DFT results

Task: estimate the PET-OMat-S (machine-learned potential) result for intermetallic Ca₂Pd₂Ga (Fdd2).
Answer: K0 58 GPa

Task: estimate the SevenNet-0 (machine-learned potential) result for NiSiGe (P4/mmm) (2 + 2 superlattice).
Answer: K0 124 GPa